Calculated properties

Calculations on Sn impurity in intermetallic NiAl (Pm3̄m) (rich limits set by the pure elements or spontaneous vacancies, ignoring other compounds) with DFT-r2SCAN (remark: this method missed its lab check; this route is in doubt) yield an activation energy for Ni-vacancy-mediated diffusion at equilibrium under Ni-rich conditions, referenced to the most stable site of 6.38 eV, an activation energy for Al-vacancy-mediated diffusion at equilibrium under Ni-rich conditions, referenced to the most stable site of 2.75 eV, an activation energy for Ni-vacancy-mediated diffusion at equilibrium under Al-rich conditions, referenced to the most stable site of 3.21 eV and an activation energy for Al-vacancy-mediated diffusion at equilibrium under Al-rich conditions, referenced to the most stable site of 3.80 eV.